Formula  Space group  System  Functional  Remark  Result
monoclinic ZrO₂  P2₁/c  Nb_Zr-La_Zr complex, charge 0, atom: O with 1 Nb at 1.88 Å, 1 Zr at 2.20 Å and 1 La at 2.32 Å, 1.9 Å from the defect  HSE06 ΔSCF on r2SCAN geometries  such values missed their lab check  O 1s XPS chemical shift vs. the equivalent site in the defect-free crystal 0.18 eV; O 1s core-level binding energy shift relative to the average over O sites in the perfect crystal -0.07 eV
non-crystalline InGaZnO₄  -  O atom (neighbours Ga at 1.85 Å (which has 4 O), Ga at 1.98 Å (5 O), In at 2.25 Å (5 O); 2.39 Å from the defect) at an O vacancy (charge +2; the missing O was bonded to 2 Ga and 1 Zn; nearest metals Zn at 2.1 Å, Ga at 2.4 Å, Zn at 2.9 Å, Ga at 2.9 Å and In at 3.1 Å)  r2SCAN ΔSCF  not checked against measurements; a learned potential made the glass; without the cell's charged background, about 0.2 eV higher per unit of positive charge  XPS chemical shift ΔE_b of the O 1s level relative to its mean in the defect-free film 0.12 eV
amorphous In-Ga-Zn-O (In:Ga:Zn = 5:1:6)  -  O atom (neighbours Ga at 1.89 Å (which has 4 O), In at 2.16 Å (4 O), In at 2.30 Å (5 O), In at 2.39 Å (5 O); 2.77 Å from the defect) at interstitial H (charge -1; as H on metal; nearest metals Zn at 1.6 Å, In at 2.0 Å, In at 3.3 Å, In at 3.3 Å and Zn at 3.4 Å)  r2SCAN ΔSCF  not checked against measurements; a learned potential made the glass; usually not the lowest form at this charge; without the cell's charged background, about 0.2 eV higher per unit of positive charge  XPS chemical shift ΔE_b of the O 1s level relative to its mean in the defect-free film 0.19 eV
monoclinic HfO₂  P2₁/c  Y_Hf-W_Hf complex, charge +1, atom: O with 1 W at 1.86 Å, 1 Hf at 2.20 Å and 1 Y at 2.37 Å, 1.9 Å from the defect  HSE06 ΔSCF on r2SCAN geometries  such values missed their lab check  O 1s XPS chemical shift vs. the equivalent site in the defect-free crystal 0.88 eV; O 1s core-level binding energy shift relative to the average over O sites in the perfect crystal 0.62 eV